Task: estimate the r2SCAN+rVV10 result for BaScBi [I4/mmm].
Answer: magnetic moment per atom 0.31 μ_B/atom

Task: estimate the DFT (r2SCAN) result for GaTi6Sb [Amm2, orthorhombic].
Answer: magnetic moment per atom 0.00 μ_B/atom

Task: estimate the DFT (r2SCAN) result for Y2MnGa6 [Fm-3m].
Answer: magnetic moment per atom 0.29 μ_B/atom

Task: estimate the DFT (r2SCAN) result for Ni4SrP2 [R-3m, rhombohedral].
Answer: magnetic moment per atom 0.00 μ_B/atom

Q: What does DFT (r2SCAN) give for AuPdF5 [C2/c, monoclinic]?
A: The magnetic moment per atom is 0.00 μ_B/atom.

Q: What does DFT (r2SCAN) give for Ir2MnTa [P4/mmm, tetragonal]?
A: The magnetic moment per atom is 0.00 μ_B/atom.

Q: What does DFT (r2SCAN) give for W3V4Ti [P4/mmm, tetragonal]?
A: The magnetic moment per atom is 0.29 μ_B/atom.

Task: estimate the DFT (r2SCAN) result for Cd3CeP3 [P63/mmc, hexagonal].
Answer: magnetic moment per atom 0.00 μ_B/atom

Task: estimate the DFT (r2SCAN) result for Co6MoNb [Pmm2, orthorhombic].
Answer: magnetic moment per atom 0.00 μ_B/atom

Task: estimate the DFT (r2SCAN) result for Co2FeTi [P4/mmm, tetragonal].
Answer: magnetic moment per atom 1.43 μ_B/atom

Q: What does DFT (r2SCAN) give for TaNb2Mn [P4/mmm]?
A: The magnetic moment per atom is 0.00 μ_B/atom.

Task: estimate the r2SCAN+U result for InFe2O4 [Cm, monoclinic].
Answer: magnetic moment per atom 0.00 μ_B/atom

Q: What does r2SCAN+rVV10 give for CrGeON [P4/nmm, tetragonal]?
A: The magnetic moment per atom is 0.00 μ_B/atom.

Q: What does DFT (r2SCAN) give for Fe15Mn2La2 [R-3m, rhombohedral]?
A: The magnetic moment per atom is 2.37 μ_B/atom.

Task: estimate the DFT (r2SCAN) result for Cs2NaMnC6N6 [P21/c, monoclinic].
Answer: magnetic moment per atom 0.12 μ_B/atom

Q: What does r2SCAN+U+rVV10 give for C10H22CoN4O16P4 [P-1, triclinic]?
A: The magnetic moment per atom is 0.05 μ_B/atom.